DFT results

1. C6H22Br4N2Sn in P-1, at 3 GPa: HSE06+D3(BJ) CBM effective mass 0.98 m₀